Computed values

rhombohedral CrO6OsPb2 (space group #148); r²SCAN+rVV10; mass per unit volume 10.40 g/cm^3; E_coh 5.12 eV/atom
monoclinic AgF6I2Sb (space group #10); r2SCAN; mass per unit volume 4.33 g/cm^3; energy relative to the most stable decomposition products 8 meV per atom; E_coh 3.09 eV/atom; density of states at the Fermi energy 0.08 per eV per atom
tetragonal NbSSi (space group #129); r²SCAN+rVV10; mass per unit volume 5.05 g/cm^3; energy relative to the most stable decomposition products 110 meV per atom; E_coh 5.72 eV/atom; density of states at the Fermi energy 0.38 per eV per atom
orthorhombic GaO2Rb (space group #64); r2SCAN; mass per unit volume 4.45 g/cm^3; energy relative to the most stable decomposition products 11 meV per atom; E_coh 4.31 eV/atom
orthorhombic Cl2HSb (space group #62); r²SCAN+D4; mass per unit volume 3.23 g/cm^3; energy relative to the most stable decomposition products 95 meV per atom
orthorhombic InPdSr (space group #62); r2SCAN; mass per unit volume 6.86 g/cm^3; energy relative to the most stable decomposition products -16 meV per atom; E_coh 3.49 eV/atom; density of states at the Fermi energy 0.49 per eV per atom
HgWSe2 (space group P-6m2); r²SCAN+rVV10; mass per unit volume 9.99 g/cm^3; E_coh 4.07 eV/atom
hexagonal GeLaPt (space group #187); r2SCAN; mass per unit volume 9.78 g/cm^3; energy relative to the most stable decomposition products 29 meV per atom; E_coh 5.67 eV/atom; density of states at the Fermi energy 0.74 per eV per atom
rhombohedral IMo2NbTe5 (space group #160); r²SCAN+rVV10; mass per unit volume 7.33 g/cm^3; energy relative to the most stable decomposition products 32 meV per atom
KCaF3 (space group R3c); r²SCAN+rVV10; mass per unit volume 2.75 g/cm^3; energy relative to the most stable decomposition products 16 meV per atom; E_coh 4.90 eV/atom; vs lab value: KCaF3 (Pnma): density 2.67 g/cm³ (single crystal, laser host, lightly Yb-doped)
orthorhombic Cs2NiP2 (space group #63); r²SCAN+rVV10; mass per unit volume 4.41 g/cm^3; energy relative to the most stable decomposition products -39 meV per atom; E_coh 3.32 eV/atom
cubic KNbO6SrTc (space group #216); r2SCAN; mass per unit volume 5.46 g/cm^3; E_coh 5.84 eV/atom
tetragonal BiIn (space group #129); LDA; mass per unit volume 9.44 g/cm^3; density of states at the Fermi energy 0.20 per eV per atom
orthorhombic Co2HfSi3Ta2 (space group #63); PBE; mass per unit volume 10.79 g/cm^3; E_coh 6.51 eV/atom; density of states at the Fermi energy 0.60 per eV per atom
rhombohedral BeCm2TiO6 (space group #146); r2SCAN; mass per unit volume 8.63 g/cm^3; energy relative to the most stable decomposition products 134 meV per atom; E_coh 6.59 eV/atom
trigonal CsO8P2Ru (space group #147); r2SCAN; mass per unit volume 3.78 g/cm^3; energy relative to the most stable decomposition products -12 meV per atom; E_coh 5.04 eV/atom
tetragonal Hf2Ni4TaW (space group #123); r2SCAN; mass per unit volume 13.56 g/cm^3; energy relative to the most stable decomposition products 204 meV per atom; E_coh 6.10 eV/atom; density of states at the Fermi energy 0.69 per eV per atom
monoclinic Cs3LiSn4 (space group #4); r2SCAN; mass per unit volume 3.93 g/cm^3; energy relative to the most stable decomposition products 17 meV per atom; E_coh 2.49 eV/atom
monoclinic AgAuCl2F2 (space group #14); optB86b-vdW; mass per unit volume 5.74 g/cm^3
monoclinic AgCu2K3P2 (space group #12); r2SCAN; mass per unit volume 3.56 g/cm^3; energy relative to the most stable decomposition products -2 meV per atom; E_coh 2.92 eV/atom
monoclinic O3PbS (space group #11); r²SCAN+rVV10; mass per unit volume 6.62 g/cm^3; energy relative to the most stable decomposition products 100 meV per atom; E_coh 4.39 eV/atom; vs lab value: density 6.4 g/cm³ (scotlandite, monoclinic, calculated from X-ray cell)
orthorhombic BiF3 (space group #63); r2SCAN; mass per unit volume 8.01 g/cm^3; energy relative to the most stable decomposition products 22 meV per atom; E_coh 3.82 eV/atom; vs lab value: BiF3 (phase not stated): density 8.25 g/cm³ (293 K), cohesive energy 3.47 eV per atom (heats of formation)
trigonal Ba3O9SrTa2 (space group #164); r2SCAN; mass per unit volume 7.16 g/cm^3; energy relative to the most stable decomposition products -29 meV per atom; E_coh 6.57 eV/atom
cubic Be4IrZr (space group #216); r2SCAN; mass per unit volume 7.99 g/cm^3; energy relative to the most stable decomposition products 72 meV per atom; E_coh 5.16 eV/atom; density of states at the Fermi energy 0.40 per eV per atom
hexagonal KNaSe (space group #194); r²SCAN+rVV10; mass per unit volume 2.86 g/cm^3; energy relative to the most stable decomposition products 51 meV per atom; E_coh 2.85 eV/atom
CsPrTe2 (space group P63/mmc); PBE; mass per unit volume 5.12 g/cm^3; energy relative to the most stable decomposition products -79 meV per atom
Sr2CuO2Br (space group R-3m); PBE; mass per unit volume 4.25 g/cm^3; energy relative to the most stable decomposition products -40 meV per atom; E_coh 4.48 eV/atom
orthorhombic AuP (space group #63); r2SCAN; mass per unit volume 8.29 g/cm^3; energy relative to the most stable decomposition products 30 meV per atom; E_coh 3.53 eV/atom
La5Os2Bi (space group I4/mcm), no spin; PBE; mass per unit volume 8.96 g/cm^3; E_coh 5.45 eV/atom; density of states at the Fermi energy 1.00 per eV per atom
ScPdIn (space group P-62m); PBE; mass per unit volume 7.45 g/cm^3; energy relative to the most stable decomposition products -21 meV per atom; E_coh 4.12 eV/atom; density of states at the Fermi energy 0.84 per eV per atom
rhombohedral Hf4K2O9 (space group #166); r2SCAN; mass per unit volume 6.86 g/cm^3; energy relative to the most stable decomposition products 82 meV per atom; E_coh 6.84 eV/atom
tetragonal Ca4Ga3 (space group #129); r2SCAN; mass per unit volume 3.15 g/cm^3; E_coh 2.80 eV/atom; density of states at the Fermi energy 0.603 per eV per atom